Calculated properties

amorphous Ga-Zn-O with Ga:Zn = 5:1, Ga atom (neighbours O at 1.85, 1.87, 1.92, 1.96 and 2.07 Å; nearest metal Ga at 2.89 Å), defect-free, quenched sample 6
functional: r2SCAN ΔSCF
remark: not checked against measurements; a learned potential made the glass
Ga 2p BE shift vs. mean Ga BE of the defect-free film: -0.36 eV

amorphous Ga-Zn-O with Ga:Zn = 2:1, Ga atom (with a share of the trapped electrons; neighbours O at 1.91, 1.95 and 2.05 Å; nearest metal Zn at 2.39 Å; 2.9 Å from the defect) at interstitial H (charge -1; as a hydroxyl; nearest metals Ga at 2.4 Å, Ga at 2.6 Å, Ga at 2.9 Å, Zn at 3.0 Å and Ga at 3.1 Å)
functional: HSE06 ΔSCF on r2SCAN geometries
remark: not checked against measurements; a learned potential made the glass; metals trap two of the electrons; without the cell's charged background, about 0.2 eV higher per unit of positive charge
Ga 2p BE shift vs. mean Ga BE of the defect-free film: -0.62 eV

amorphous Ga-Zn oxide (Ga:Zn = 1:1), Ga atom (with a share of the trapped electrons; neighbours O at 1.83, 1.92 and 1.94 Å; nearest metal Zn at 2.35 Å; 3.32 Å from the defect) at interstitial H (charge -1; as a hydroxyl; nearest metals Zn at 2.5 Å, Ga at 2.6 Å, Ga at 2.6 Å, Zn at 2.7 Å and Zn at 2.9 Å)
functional: HSE06 ΔSCF on r2SCAN geometries
remark: not checked against measurements; a learned potential made the glass; metals trap two of the electrons; without the cell's charged background, about 0.2 eV higher per unit of positive charge
Ga 2p BE shift vs. mean Ga BE of the defect-free film: -0.97 eV

amorphous In-Ga-O with In:Ga = 1:5, Ga atom (neighbours O at 1.81, 1.81, 1.83 and 1.91 Å; nearest metal Ga at 2.83 Å), defect-free, quenched sample 6
functional: LAK ΔSCF on r2SCAN geometries
remark: not checked against measurements; a learned potential made the glass
Ga 2p BE shift vs. mean Ga BE of the defect-free film: -0.13 eV